Computed values

SrTaF7 (P21/m) by r2SCAN -> density 5.66 g/cm³, decomposition energy ΔEd (compound minus competing phases) -102 meV atom⁻¹, energy of cohesion 5.60 eV per atom